Computed values

crystal  method  remark  result
amorphous Ge–Sb–Te–S (34 at.% Ge, 13 at.% Sb, 23 at.% Te and 30 at.% S)  r2SCAN+rVV10  a learned potential made the glass  constant-volume specific heat (harmonic approximation, 100 K) 0.213 kJ/(kg K); constant-volume specific heat (harmonic approximation, 150 K) 0.255 kJ/(kg K); constant-volume specific heat (harmonic approximation, 200 K) 0.276 kJ/(kg K); constant-volume specific heat (harmonic approximation, 250 K) 0.288 kJ/(kg K); constant-volume specific heat (harmonic approximation, 300 K) 0.295 kJ/(kg K); constant-volume specific heat (harmonic approximation, 400 K) 0.303 kJ/(kg K)
amorphous tin aluminum oxide (Al/(Sn+Al) = 0.2)  r2SCAN+rVV10  a learned potential made the glass  constant-volume specific heat (harmonic approximation, 100 K) 0.157 kJ/(kg K); constant-volume specific heat (harmonic approximation, 150 K) 0.242 kJ/(kg K); constant-volume specific heat (harmonic approximation, 200 K) 0.312 kJ/(kg K); constant-volume specific heat (harmonic approximation, 250 K) 0.365 kJ/(kg K); constant-volume specific heat (harmonic approximation, 300 K) 0.405 kJ/(kg K); constant-volume specific heat (harmonic approximation, 400 K) 0.457 kJ/(kg K)
amorphous titanium barium oxide (Ba/(Ti+Ba) = 0.41)  r2SCAN+rVV10  a learned potential made the glass  constant-volume specific heat (harmonic approximation, 500 K) 0.527 kJ/(kg K); constant-volume specific heat (harmonic approximation, 600 K) 0.543 kJ/(kg K)
amorphous bismuth tantalum zirconium oxide (Ta/(Bi+Ta+Zr) = 0.37, Zr/(Bi+Ta+Zr) = 0.24)  r2SCAN+rVV10  a learned potential made the glass  constant-volume specific heat (harmonic approximation, 100 K) 0.135 kJ/(kg K); constant-volume specific heat (harmonic approximation, 150 K) 0.191 kJ/(kg K); constant-volume specific heat (harmonic approximation, 200 K) 0.233 kJ/(kg K); constant-volume specific heat (harmonic approximation, 250 K) 0.264 kJ/(kg K); constant-volume specific heat (harmonic approximation, 300 K) 0.287 kJ/(kg K); constant-volume specific heat (harmonic approximation, 400 K) 0.316 kJ/(kg K)
amorphous zirconium titanium gallium aluminum oxide (Ti/(Zr+Ti+Ga+Al) = 0.21, Ga/(Zr+Ti+Ga+Al) = 0.16, Al/(Zr+Ti+Ga+Al) = 0.15)  r2SCAN+rVV10  a learned potential made the glass  constant-volume specific heat (harmonic approximation, 500 K) 0.634 kJ/(kg K); constant-volume specific heat (harmonic approximation, 600 K) 0.657 kJ/(kg K)
amorphous hafnium silicon zirconium tantalum oxide (Si/(Hf+Si+Zr+Ta) = 0.09, Zr/(Hf+Si+Zr+Ta) = 0.09, Ta/(Hf+Si+Zr+Ta) = 0.07)  r2SCAN+rVV10  a learned potential made the glass  constant-volume specific heat (harmonic approximation, 100 K) 0.122 kJ/(kg K); constant-volume specific heat (harmonic approximation, 150 K) 0.183 kJ/(kg K); constant-volume specific heat (harmonic approximation, 200 K) 0.231 kJ/(kg K); constant-volume specific heat (harmonic approximation, 250 K) 0.268 kJ/(kg K); constant-volume specific heat (harmonic approximation, 300 K) 0.295 kJ/(kg K); constant-volume specific heat (harmonic approximation, 400 K) 0.331 kJ/(kg K)
amorphous Ge–Sb–Te (17 at.% Ge, 8 at.% Sb and 75 at.% Te)  r2SCAN+rVV10  a learned potential made the glass  constant-volume specific heat (harmonic approximation, 500 K) 0.210 kJ/(kg K); constant-volume specific heat (harmonic approximation, 600 K) 0.210 kJ/(kg K)
amorphous hafnium lutetium oxide (Lu/(Hf+Lu) = 0.17)  r2SCAN+rVV10  a learned potential made the glass  constant-volume specific heat (harmonic approximation, 100 K) 0.116 kJ/(kg K); constant-volume specific heat (harmonic approximation, 150 K) 0.170 kJ/(kg K); constant-volume specific heat (harmonic approximation, 200 K) 0.212 kJ/(kg K); constant-volume specific heat (harmonic approximation, 250 K) 0.244 kJ/(kg K); constant-volume specific heat (harmonic approximation, 300 K) 0.267 kJ/(kg K); constant-volume specific heat (harmonic approximation, 400 K) 0.296 kJ/(kg K)
amorphous C:H (12 at.% H, density 3.036 g/cm³)  r2SCAN+rVV10  a learned potential made the glass; the glass is under strong stress  constant-volume specific heat (harmonic approximation, 500 K) 1.25 kJ/(kg K); constant-volume specific heat (harmonic approximation, 600 K) 1.46 kJ/(kg K)
amorphous Si58Y37Al5 oxynitride with 15% N  r2SCAN+rVV10  a learned potential made the glass  constant-volume specific heat (harmonic approximation, 500 K) 0.716 kJ/(kg K); constant-volume specific heat (harmonic approximation, 600 K) 0.754 kJ/(kg K)
amorphous Ga–Ge–Se (29 at.% Ga, 13 at.% Ge and 58 at.% Se)  r2SCAN+rVV10  a learned potential made the glass  constant-volume specific heat (harmonic approximation, 100 K) 0.224 kJ/(kg K); constant-volume specific heat (harmonic approximation, 150 K) 0.271 kJ/(kg K); constant-volume specific heat (harmonic approximation, 200 K) 0.294 kJ/(kg K); constant-volume specific heat (harmonic approximation, 250 K) 0.306 kJ/(kg K); constant-volume specific heat (harmonic approximation, 300 K) 0.313 kJ/(kg K); constant-volume specific heat (harmonic approximation, 400 K) 0.320 kJ/(kg K)
amorphous Ge–Te–Se–S (40 at.% Ge, 21 at.% Te, 18 at.% Se and 21 at.% S)  r2SCAN+rVV10  a learned potential made the glass  constant-volume specific heat (harmonic approximation, 100 K) 0.216 kJ/(kg K); constant-volume specific heat (harmonic approximation, 150 K) 0.261 kJ/(kg K); constant-volume specific heat (harmonic approximation, 200 K) 0.284 kJ/(kg K); constant-volume specific heat (harmonic approximation, 250 K) 0.297 kJ/(kg K); constant-volume specific heat (harmonic approximation, 300 K) 0.305 kJ/(kg K); constant-volume specific heat (harmonic approximation, 400 K) 0.313 kJ/(kg K)
amorphous Hf57Al43 oxide  r2SCAN+rVV10  a learned potential made the glass  constant-volume specific heat (harmonic approximation, 500 K) 0.426 kJ/(kg K); constant-volume specific heat (harmonic approximation, 600 K) 0.444 kJ/(kg K)
amorphous Sn-Zn-O (cation ratio Sn:Zn = 61:39)  r2SCAN+rVV10  a learned potential made the glass  constant-volume specific heat (harmonic approximation, 100 K) 0.177 kJ/(kg K); constant-volume specific heat (harmonic approximation, 150 K) 0.260 kJ/(kg K); constant-volume specific heat (harmonic approximation, 200 K) 0.324 kJ/(kg K); constant-volume specific heat (harmonic approximation, 250 K) 0.371 kJ/(kg K); constant-volume specific heat (harmonic approximation, 300 K) 0.405 kJ/(kg K); constant-volume specific heat (harmonic approximation, 400 K) 0.449 kJ/(kg K)
amorphous In–Sb–Te–Se (17 at.% In, 12 at.% Sb, 63 at.% Te and 8 at.% Se)  r2SCAN+rVV10  a learned potential made the glass  constant-volume specific heat (harmonic approximation, 100 K) 0.172 kJ/(kg K); constant-volume specific heat (harmonic approximation, 150 K) 0.189 kJ/(kg K); constant-volume specific heat (harmonic approximation, 200 K) 0.196 kJ/(kg K); constant-volume specific heat (harmonic approximation, 250 K) 0.200 kJ/(kg K); constant-volume specific heat (harmonic approximation, 300 K) 0.202 kJ/(kg K); constant-volume specific heat (harmonic approximation, 400 K) 0.204 kJ/(kg K)
amorphous zirconium tantalum oxide (Ta/(Zr+Ta) = 0.09)  r2SCAN+rVV10  a learned potential made the glass  constant-volume specific heat (harmonic approximation, 100 K) 0.167 kJ/(kg K); constant-volume specific heat (harmonic approximation, 150 K) 0.264 kJ/(kg K); constant-volume specific heat (harmonic approximation, 200 K) 0.339 kJ/(kg K); constant-volume specific heat (harmonic approximation, 250 K) 0.395 kJ/(kg K); constant-volume specific heat (harmonic approximation, 300 K) 0.435 kJ/(kg K); constant-volume specific heat (harmonic approximation, 400 K) 0.485 kJ/(kg K)
amorphous Co73Ta12Si9P6  r2SCAN meta-GGA  a learned potential made the glass; some cells are partly ordered  constant-volume specific heat (harmonic approximation, 500 K) 0.348 kJ/(kg K); constant-volume specific heat (harmonic approximation, 600 K) 0.351 kJ/(kg K)
amorphous hafnium zirconium titanium oxide (Hf0.6Zr0.28Ti0.12O2)  r2SCAN+rVV10  a learned potential made the glass  constant-volume specific heat (harmonic approximation, 100 K) 0.133 kJ/(kg K); constant-volume specific heat (harmonic approximation, 150 K) 0.203 kJ/(kg K); constant-volume specific heat (harmonic approximation, 200 K) 0.259 kJ/(kg K); constant-volume specific heat (harmonic approximation, 250 K) 0.300 kJ/(kg K); constant-volume specific heat (harmonic approximation, 300 K) 0.331 kJ/(kg K); constant-volume specific heat (harmonic approximation, 400 K) 0.369 kJ/(kg K)
amorphous SiYCaON (23.2 at.% Si, 15.2 at.% Y, 3.8 at.% Ca, 27.1 at.% O and 30.6 at.% N)  r2SCAN+rVV10  a learned potential made the glass  constant-volume specific heat (harmonic approximation, 100 K) 0.201 kJ/(kg K); constant-volume specific heat (harmonic approximation, 150 K) 0.315 kJ/(kg K); constant-volume specific heat (harmonic approximation, 200 K) 0.409 kJ/(kg K); constant-volume specific heat (harmonic approximation, 250 K) 0.486 kJ/(kg K); constant-volume specific heat (harmonic approximation, 300 K) 0.547 kJ/(kg K); constant-volume specific heat (harmonic approximation, 400 K) 0.633 kJ/(kg K)
amorphous In–Ge–As–Se (9 at.% In, 10 at.% Ge, 29 at.% As and 52 at.% Se)  r2SCAN+rVV10  a learned potential made the glass  constant-volume specific heat (harmonic approximation, 500 K) 0.304 kJ/(kg K); constant-volume specific heat (harmonic approximation, 600 K) 0.306 kJ/(kg K)
amorphous indium zinc germanium oxide (Zn/(In+Zn+Ge) = 0.13, Ge/(In+Zn+Ge) = 0.1)  r2SCAN+rVV10  a learned potential made the glass  constant-volume specific heat (harmonic approximation, 100 K) 0.176 kJ/(kg K); constant-volume specific heat (harmonic approximation, 150 K) 0.252 kJ/(kg K); constant-volume specific heat (harmonic approximation, 200 K) 0.310 kJ/(kg K); constant-volume specific heat (harmonic approximation, 250 K) 0.352 kJ/(kg K); constant-volume specific heat (harmonic approximation, 300 K) 0.382 kJ/(kg K); constant-volume specific heat (harmonic approximation, 400 K) 0.419 kJ/(kg K)
amorphous Si0.255C0.745:H (6 at.% H, density 2.014 g/cm³)  r2SCAN+rVV10  a learned potential made the glass  constant-volume specific heat (harmonic approximation, 100 K) 0.211 kJ/(kg K); constant-volume specific heat (harmonic approximation, 150 K) 0.381 kJ/(kg K); constant-volume specific heat (harmonic approximation, 200 K) 0.542 kJ/(kg K); constant-volume specific heat (harmonic approximation, 250 K) 0.684 kJ/(kg K); constant-volume specific heat (harmonic approximation, 300 K) 0.807 kJ/(kg K); constant-volume specific heat (harmonic approximation, 400 K) 1.00 kJ/(kg K)
amorphous hafnium silicon tantalum oxide (Si/(Hf+Si+Ta) = 0.36, Ta/(Hf+Si+Ta) = 0.09)  r2SCAN+rVV10  a learned potential made the glass  constant-volume specific heat (harmonic approximation, 500 K) 0.411 kJ/(kg K); constant-volume specific heat (harmonic approximation, 600 K) 0.429 kJ/(kg K)
amorphous Hf49Sc35La16 oxide  r2SCAN+rVV10  a learned potential made the glass  constant-volume specific heat (harmonic approximation, 500 K) 0.403 kJ/(kg K); constant-volume specific heat (harmonic approximation, 600 K) 0.416 kJ/(kg K)
amorphous Si:H (33 at.% H, density 1.836 g/cm³)  r2SCAN+rVV10  a learned potential made the glass; the alloy has partly unmixed  constant-volume specific heat (harmonic approximation, 500 K) 1.04 kJ/(kg K); constant-volume specific heat (harmonic approximation, 600 K) 1.09 kJ/(kg K)
amorphous Sb32Se68  r2SCAN+rVV10  a learned potential made the glass  constant-volume specific heat (harmonic approximation, 500 K) 0.266 kJ/(kg K); constant-volume specific heat (harmonic approximation, 600 K) 0.267 kJ/(kg K)
amorphous Si35Ti7Te58 oxide  r2SCAN+rVV10  a learned potential made the glass  constant-volume specific heat (harmonic approximation, 500 K) 0.539 kJ/(kg K); constant-volume specific heat (harmonic approximation, 600 K) 0.562 kJ/(kg K)
amorphous Zn-Sn-O (cation ratio Zn:Sn = 65:35)  r2SCAN+rVV10  a learned potential made the glass  constant-volume specific heat (harmonic approximation, 500 K) 0.503 kJ/(kg K); constant-volume specific heat (harmonic approximation, 600 K) 0.518 kJ/(kg K)
amorphous Ge21S79  r2SCAN+rVV10  a learned potential made the glass  constant-volume specific heat (harmonic approximation, 500 K) 0.584 kJ/(kg K); constant-volume specific heat (harmonic approximation, 600 K) 0.593 kJ/(kg K)
amorphous AlSiON (32.1 at.% Al, 10.1 at.% Si, 36.4 at.% O and 21.4 at.% N)  r2SCAN+rVV10  a learned potential made the glass  constant-volume specific heat (harmonic approximation, 500 K) 0.998 kJ/(kg K); constant-volume specific heat (harmonic approximation, 600 K) 1.06 kJ/(kg K)
amorphous HfZrMgON (30.5 at.% Hf, 4.2 at.% Zr, 3.4 at.% Mg, 40.2 at.% O and 21.7 at.% N)  r2SCAN+rVV10  a learned potential made the glass  constant-volume specific heat (harmonic approximation, 100 K) 0.118 kJ/(kg K); constant-volume specific heat (harmonic approximation, 150 K) 0.173 kJ/(kg K); constant-volume specific heat (harmonic approximation, 200 K) 0.217 kJ/(kg K); constant-volume specific heat (harmonic approximation, 250 K) 0.251 kJ/(kg K); constant-volume specific heat (harmonic approximation, 300 K) 0.275 kJ/(kg K); constant-volume specific heat (harmonic approximation, 400 K) 0.307 kJ/(kg K)
amorphous tantalum hafnium aluminum oxide (Hf/(Ta+Hf+Al) = 0.14, Al/(Ta+Hf+Al) = 0.06)  r2SCAN+rVV10  a learned potential made the glass  constant-volume specific heat (harmonic approximation, 100 K) 0.129 kJ/(kg K); constant-volume specific heat (harmonic approximation, 150 K) 0.187 kJ/(kg K); constant-volume specific heat (harmonic approximation, 200 K) 0.233 kJ/(kg K); constant-volume specific heat (harmonic approximation, 250 K) 0.269 kJ/(kg K); constant-volume specific heat (harmonic approximation, 300 K) 0.295 kJ/(kg K); constant-volume specific heat (harmonic approximation, 400 K) 0.331 kJ/(kg K)